Computed values

According to the study of adsorption in HSE06+D4 (starting from r2SCAN's structures), the (010) surface plane of scandium sesquisulfide (Sc2S3) (space group Fddd) has an adsorption energy of S by HSE06+D4 of -0.04 eV.
At the the study of adsorption in HSE06+D4 (starting from r2SCAN's structures) level, the (10-1) surface plane of SrCa3GeSi (space group P21/m) shows an adsorption energy of S by HSE06+D4 of -2.72 eV.